Calculated properties

amorphous oxide of In and Zn in the atomic ratio 1:5, Zn atom (bonded to 4 O; to 3 O without the defect; 2.88 Å from the defect) at an O vacancy holding one H (charge -1; as H on metal; the missing O was bonded to 1 In and 3 Zn; nearest metals Zn at 1.7 Å, Zn at 1.9 Å, In at 2.1 Å, Zn at 2.6 Å and Zn at 2.9 Å) by LAK on r2SCAN geometries (remark: such values missed their lab check; a learned potential made the glass; it may ionize in a larger cell; metals trap two of the electrons, and in HSE06 such forms are almost never as stable as charge +1) => C_Q(⁶⁷Zn) 14.5 MHz